Computed values

formula  system  functional  remark  FWHM at 0 K of the luminescence from electron capture by a centre of charge +1 [eV]
baddeleyite-type HfO2  Tc incorporated on the Hf sublattice, spin state with total moment 2 μB for defect charge +1 and 3 μB for defect charge 0  DD-r²SCAN  such values missed their lab check  0.61